Simulation summary

Compound & Symmetry & Functional & Remark & Result \\
\hline
Ag2CdSiTeSe3 & Cm & r²SCAN with spin–orbit coupling & The undoped crystal's own electrons and holes change the coefficient by 10 μV/K or more up to 10¹⁸ per cm³ at 600 K and up to 10¹⁹ at 900 K, and the second set's often at heavier doping and lower temperature too. Those values, of which some even have their sign reversed, hang on the gap, and on giving electrons and holes the same relaxation time. r2SCAN usually makes a gap too narrow. HSE06 gives these bands a gap of 1.20 eV & intrinsic conductivity per unit relaxation time (σ/τ) along the best-conducting principal axis at T = 600 K 0.0095 ×10¹⁸ per Ω m s; intrinsic conductivity per unit relaxation time (σ/τ) along the best-conducting principal axis at T = 900 K 0.15 ×10¹⁸ per Ω m s; relaxation-time-normalized conductivity at 600 K (undoped, second-highest principal value) 0.0071 ×10¹⁸ per Ω m s; relaxation-time-normalized conductivity at 900 K (undoped, second-highest principal value) 0.11 ×10¹⁸ per Ω m s; undoped σ/τ along the least conducting axis at 600 K 0.0064 ×10¹⁸ per Ω m s; undoped σ/τ along the least conducting axis at 900 K 0.10 ×10¹⁸ per Ω m s \\
Cu2ZnSnTeSe3 & Cm & r²SCAN with spin–orbit coupling & The undoped crystal's own electrons and holes change the coefficient by 10 μV/K or more up to 10¹⁹ per cm³ at 300 K, up to 10²⁰ at 600 K and up to 10²⁰ at 900 K, and the second set's often at heavier doping and lower temperature too. Those values, of which some even have their sign reversed, hang on the overlap, and on giving electrons and holes the same relaxation time. r2SCAN can close a real gap. HSE06 gives these bands a gap of 0.48 eV & intrinsic conductivity per unit relaxation time (σ/τ) along the best-conducting principal axis at T = 300 K 1.5 ×10¹⁸ per Ω m s; intrinsic conductivity per unit relaxation time (σ/τ) along the best-conducting principal axis at T = 600 K 4.1 ×10¹⁸ per Ω m s; intrinsic conductivity per unit relaxation time (σ/τ) along the best-conducting principal axis at T = 900 K 7.9 ×10¹⁸ per Ω m s; relaxation-time-normalized conductivity at 300 K (undoped, second-highest principal value) 0.88 ×10¹⁸ per Ω m s; relaxation-time-normalized conductivity at 600 K (undoped, second-highest principal value) 2.7 ×10¹⁸ per Ω m s; relaxation-time-normalized conductivity at 900 K (undoped, second-highest principal value) 5.4 ×10¹⁸ per Ω m s \\